First-principles data

| Formula | Space group | System | Theory | Remark | Result |
|---|---|---|---|---|---|
| CoSbS | Pca2₁ | - | PET-OMat-S+D3(BJ) (machine-learned potential) | - | highest Γ-point phonon frequency of the simulation cell 366.8 cm^-1 |
| VAu | P2/m | - | SevenNet-l3i5 (machine-learned potential) | doubtful: the cells may differ in a second way, such as a distortion that only some of them made, so their differences needn't come from the stated change | highest Γ-point phonon frequency of the simulation cell 223.9 cm^-1 |
| Sr3SiO | Imma | - | DFT-PBEsol | - | highest Γ-point phonon frequency of the simulation cell 350.3 cm^-1 |
| Na₂LiH₂At | I4/mmm | - | DFT-PBEsol | - | highest Γ-point phonon frequency of the simulation cell 878.2 cm^-1; E_mix (ref. Na₃H₂At and Li₃H₂At, both I4/mmm) -4.929 meV per atom |
| TiCu2Pd | P4/mmm | - | PET-OMat-S (machine-learned potential) | - | highest Γ-point phonon frequency of the simulation cell 222.4 cm^-1 |
| HfZr₃S₂Se₄Te₂ | Cm | - | r2SCAN+D3(BJ) | - | highest Γ-point phonon frequency of the simulation cell 299.3 cm^-1; E_mix (ref. Zr₂SSe₂Te and Hf₂SSe₂Te, both Pm) 1.190 meV per atom |
| Ti4Pt4In2BiSb | I-4 | - | DFT-HSE06 | - | highest Γ-point phonon frequency of the simulation cell 264.6 cm^-1; E_mix (ref. Ti₂Pt₂InSb and Ti₂Pt₂InBi, both I-42d) 0.721 meV per atom |
| ordered InTe₀.₅Se₀.₅ | Ima2 | - | DFT-PBEsol | - | highest Γ-point phonon frequency of the simulation cell 212.3 cm^-1 |
| KAgO2 | Cmcm | - | r2SCAN+D4 | - | highest Γ-point phonon frequency of the simulation cell 597.2 cm^-1 |
| MnCuPtAu | Pmmm | on the lattice of MnIrPtAu | PET-OMat-S (machine-learned potential) | - | highest Γ-point phonon frequency of the simulation cell 204.2 cm^-1 |
| SnC | P42/mnm | - | DFT-PBEsol | - | highest Γ-point phonon frequency of the simulation cell 682.4 cm^-1 |
| TiCo₂Ni | Cmmm | - | EAM (force field) | - | highest Γ-point phonon frequency of the simulation cell 331.8 cm^-1 |